{"compound": "ZrCp(NMe2)3 adsorbed on bare amorphous InGaZnO4", "system": "not dissociated, surface concentration 0.86E14 cm-2", "method": "rev-vdW-DF2//r2SCAN+rVV10", "remark": "not checked against measurements; one small patch, and a learned potential made the glass; at best metastable, as a reacted form is lower in r2SCAN+rVV10", "adsorbate binding energy Eb (more negative = stronger binding) [eV]": -3.05}
{"compound": "AlMe2Cl adsorbed on bare amorphous HfO2", "system": "coverage 0.84 per nm², intact", "method": "RPBE-D3//r2SCAN+rVV10", "remark": "not checked against measurements; one small patch, and a learned potential made the glass; counts from the monomer, though the vapour can be largely dimers", "adsorbate binding energy Eb (more negative = stronger binding) [eV]": -2.69}
{"compound": "AlCl₃(ads) on β-Si₃N₄(0001), surface termination 6.0 OH/nm² + 6.0 NH/nm²", "system": "not dissociated, surface concentration 0.67E14 cm-2", "method": "rev-vdW-DF2//r2SCAN+rVV10", "remark": "not checked against measurements; counts from the monomer, though the vapour can be largely dimers; the surface is metastable, as it has a lower form; a bond of the surface opens", "adsorbate binding energy Eb (more negative = stronger binding) [eV]": -1.98}
{"compound": "EtSH adsorbed on Si(110), with one H on each top Si atom", "system": "not dissociated, surface concentration 0.80E14 cm-2", "method": "r2SCAN+rVV10", "remark": "not checked against measurements", "adsorbate binding energy Eb (more negative = stronger binding) [eV]": -0.28}
{"compound": "NF₃/Ge(100) adsorption system, bare p(2×2) substrate with buckled dimers", "system": "not dissociated, surface concentration 0.78E14 cm-2", "method": "ωB97M-V//r2SCAN+rVV10", "remark": "the same calculation in r2SCAN+rVV10 missed its lab check; at best metastable, as a reacted form is lower in r2SCAN+rVV10", "adsorbate binding energy Eb (more negative = stronger binding) [eV]": -0.31}
{"compound": "HCHO/PtSi(011), Si-terminated, axes b < a < c", "method": "r2SCAN+rVV10//rev-vdW-DF2", "remark": "the same calculation in rev-vdW-DF2 missed its lab check", "adsorption energy ΔE_ads (exothermic negative) [eV]": -2.35, "formation energy relative to CH₄(g), H₂O(g) and H₂(g) [eV]": 0.26}
{"compound": "atomic F adsorbed on Ru(0001) precovered with 23.6 B per nm²", "system": "1.02 nm² cell", "method": "RPBE//rev-vdW-DF2", "remark": "the same calculation in rev-vdW-DF2 missed its lab check on clean surfaces; the surface itself rearranges; the layer rearranges into a lower form than its reference; the search may have missed a lower arrangement of the layer", "adsorption energy ΔE_ads (exothermic negative) [eV]": -4.73, "adsorption energy penalty vs. the clean surface (positive = weaker binding) [eV]": -0.99}
{"compound": "AlMe2Cl adsorbed on bare cubic TaN(100), distorted", "system": "coverage 0.65 per nm², intact", "method": "RPA@PBEsol//r2SCAN+rVV10", "remark": "not checked against measurements; the program warned about an electronic state; the thin slab distorts; counts from the monomer, though the vapour can be largely dimers; the surface is metastable, as it has a lower form", "adsorbate binding energy Eb (more negative = stronger binding) [eV]": -2.41}
{"compound": "pyridine adsorbed on bare GaN(10-10)", "system": "not dissociated, surface concentration 1.01E14 cm-2", "method": "ωB97M-V//r2SCAN+rVV10", "remark": "not checked against measurements", "adsorbate binding energy Eb (more negative = stronger binding) [eV]": -1.71}
{"compound": "clean alpha-phase MoO₃(010) substrate after AlCl₃ adsorption", "system": "not dissociated, surface concentration 0.77E14 cm-2", "method": "r2SCAN+rVV10", "remark": "not checked against measurements; counts from the monomer, though the vapour can be largely dimers", "adsorbate binding energy Eb (more negative = stronger binding) [eV]": -1.10}
{"compound": "N2 adsorbed on Hf/N-terminated HfN(100)", "method": "optB88-vdW//rev-vdW-DF2", "remark": "the same calculation in rev-vdW-DF2 missed its lab check; the program warned about an electronic state", "adsorption energy ΔE_ads (exothermic negative) [eV]": -0.75, "E_form using NH₃ gas and H₂ gas as references [eV]": 0.80}
{"compound": "SiH₂Cl₂ adsorbed on C54-TiSi₂(111) with Si termination", "method": "optB88-vdW//rev-vdW-DF2", "remark": "the same calculation in rev-vdW-DF2 missed its lab check; some starts fell apart, so it may be short-lived", "adsorption energy ΔE_ads (exothermic negative) [eV]": -0.42, "formation energy relative to HCl(g), SiH₄(g) and H₂(g) [eV]": -2.06}
{"compound": "adsorbed N₂ on the Ni-terminated (100) surface of δ-Ni₂Si (axis convention b < a < c)", "method": "optB88-vdW//rev-vdW-DF2", "remark": "the same calculation in rev-vdW-DF2 missed its lab check", "adsorption energy ΔE_ads (exothermic negative) [eV]": -0.88, "E_form using NH₃ gas and H₂ gas as references [eV]": 0.67}
{"compound": "SiH2(NMe2)2 adsorbed on bare monoclinic ZrO2(-111)", "system": "not dissociated, surface concentration 0.75E14 cm-2", "method": "rev-vdW-DF2//r2SCAN+rVV10", "remark": "not checked against measurements", "adsorbate binding energy Eb (more negative = stronger binding) [eV]": -1.81}
{"compound": "HCHO adsorbed on bare α-Al2O3(0001)", "system": "coverage 0.73 per nm², intact", "method": "rev-vdW-DF2//r2SCAN+rVV10", "adsorbate binding energy Eb (more negative = stronger binding) [eV]": -1.52}
{"compound": "Hf(OMe)4 adsorbed on dried amorphous SiO2, with strained, exposed Si and 1.4 free OH per nm²", "system": "not dissociated, surface concentration 0.69E14 cm-2", "method": "HSE06-D3//r2SCAN+rVV10", "remark": "the same calculation in r2SCAN+rVV10 missed its lab check; one small patch, and a learned potential made the glass; counts from the monomer, though the vapour can be largely dimers; the surface is metastable, as it has a lower form; at best metastable, as a reacted form is lower in r2SCAN+rVV10", "adsorbate binding energy Eb (more negative = stronger binding) [eV]": -3.01}
{"compound": "MoF4 adsorbed on Mo(110) precovered with 8.0 O per nm²", "system": "1.12 nm² cell", "method": "RPBE//rev-vdW-DF2", "remark": "the same calculation in rev-vdW-DF2 missed its lab check on clean surfaces; the layer rearranges into a higher form than its reference, and a lower one may exist", "adsorption energy ΔE_ads (exothermic negative) [eV]": -1.48, "adsorption energy penalty vs. the clean surface (positive = weaker binding) [eV]": 1.29}
{"compound": "SiMe2(NMe2)2 adsorbed on TiN(111), with a full layer of O in the places of the next N, and H on one O in three", "system": "not dissociated, surface concentration 1.08E14 cm-2", "method": "r2SCAN+rVV10", "remark": "not checked against measurements; an idealized termination; at best metastable, as a reacted form is lower in r2SCAN+rVV10", "adsorbate binding energy Eb (more negative = stronger binding) [eV]": -1.20}
{"compound": "CpH* on CoAl(110) (Al/Co termination)", "method": "optB88-vdW//rev-vdW-DF2", "remark": "the same calculation in rev-vdW-DF2 missed its lab check", "adsorption energy ΔE_ads (exothermic negative) [eV]": -1.82, "E_form using CH₄ gas and H₂ gas as references [eV]": 4.16}
{"compound": "Cl adatom on Si-terminated HfSi(210) (lattice parameters b < c < a)", "method": "rev-vdW-DF2", "remark": "this method missed its lab check", "adsorption energy ΔE_ads (exothermic negative) [eV]": -4.04, "E_form using HCl gas and H₂ gas as references [eV]": -1.76}
{"compound": "CH₃OH/IrSi(011), Si-terminated, axes b < a < c", "method": "r2SCAN+rVV10//rev-vdW-DF2", "remark": "the same calculation in rev-vdW-DF2 missed its lab check", "adsorption energy ΔE_ads (exothermic negative) [eV]": -1.19, "formation energy relative to CH₄(g), H₂O(g) and H₂(g) [eV]": 0.08}
{"compound": "SiCl₃N(CH₃)₂ on Si-terminated Mo₅Si₃(110)", "method": "r2SCAN+rVV10//rev-vdW-DF2", "remark": "the same calculation in rev-vdW-DF2 missed its lab check", "adsorption energy ΔE_ads (exothermic negative) [eV]": -0.62, "ΔEf (references: CH₄(g), NH₃(g), SiH₄(g), HCl(g), H₂(g)) [eV]": -1.63}
{"compound": "acetic acid adsorbed on 4H-SiC(0001), with one OH on each top Si atom", "system": "not dissociated, surface concentration 1.02E14 cm-2", "method": "rev-vdW-DF2//r2SCAN+rVV10", "remark": "not checked against measurements; an idealized termination", "adsorbate binding energy Eb (more negative = stronger binding) [eV]": -0.58}
{"compound": "CO* on Ni(111)", "method": "rev-vdW-DF2", "remark": "this method missed its lab check", "adsorption energy ΔE_ads (exothermic negative) [eV]": -2.01, "formation energy relative to CH₄(g), H₂O(g) and H₂(g) [eV]": 0.75}
{"compound": "Al(CH3CH(CH2)CH3)2(Me-amd)* on Al–Ir-terminated IrAl(110)", "system": "Me-amd: N,N'-dimethylacetamidinate", "method": "rev-vdW-DF2", "remark": "this method missed its lab check", "adsorption energy ΔE_ads (exothermic negative) [eV]": -2.33, "ΔE_form (ref. Al(s), CH₄(g), NH₃(g), H₂(g)) [eV]": 6.12}
{"compound": "SiH4 adsorbed on Ni/Si-terminated NiSi(111) precovered with 1.3 (Cp) per nm²", "system": "1.54 nm² cell", "method": "r2SCAN+rVV10//rev-vdW-DF2", "remark": "the same calculation in rev-vdW-DF2 missed its lab check on clean surfaces; an adsorbed state may be short-lived", "adsorption energy ΔE_ads (exothermic negative) [eV]": -0.25}
{"compound": "atomic H adsorbed on bare tetragonal SrTiO3(001), TiO2-ended", "system": "coverage 0.83 per nm²", "method": "r2SCAN+rVV10", "remark": "not checked against measurements; a self-trapped state could be lower; the gap nearly closes, so it's sensitive to the cell and method; the real surface's reconstruction is left out", "adsorbate binding energy Eb (more negative = stronger binding) [eV]": -2.73, "adsorption energy relative to ½ H₂ [eV]": -0.40}
{"compound": "CH₄ adsorbed on CH-precovered Ir(111) with 7.8 CH per nm²", "system": "surface cell area 1.03 nm²", "method": "RPBE//rev-vdW-DF2", "remark": "the same calculation in rev-vdW-DF2 missed its lab check on clean surfaces", "adsorption energy ΔE_ads (exothermic negative) [eV]": 0.06, "adsorption energy penalty vs. the clean surface (positive = weaker binding) [eV]": -0.03}
{"compound": "NH3 adsorbed on hydroxylated anatase TiO2(001), with 4.7 terminal OH per nm²", "system": "coverage 0.78 per nm², intact", "method": "RPA+rSE@PBEsol//r2SCAN+rVV10", "remark": "not checked against measurements; the real surface's reconstruction is left out; at best metastable, as a reacted form is lower in r2SCAN+rVV10", "adsorbate binding energy Eb (more negative = stronger binding) [eV]": -0.89}
{"compound": "HCl adsorbed on Rh(111)", "method": "optB88-vdW//rev-vdW-DF2", "remark": "the same calculation in rev-vdW-DF2 missed its lab check", "adsorption energy ΔE_ads (exothermic negative) [eV]": -0.34}
{"compound": "graphene-adsorbed H₂O₂ (free-standing sheet, no substrate)", "system": "not dissociated, surface concentration 0.77E14 cm-2", "method": "RPBE-D3//r2SCAN+rVV10", "adsorbate binding energy Eb (more negative = stronger binding) [eV]": -0.18}
{"compound": "atomic O adsorbed on H-covered Co(0001) (1 ML H in fcc sites)", "system": "adsorbate surface density 1.19 × 10¹⁸ m⁻²", "method": "rev-vdW-DF2", "remark": "not checked against measurements; at best metastable, as a reacted form is lower in r2SCAN+rVV10; a bond of the surface opens", "adsorbate binding energy Eb (more negative = stronger binding) [eV]": -4.46, "adsorption energy relative to ½ O₂ [eV]": -1.38}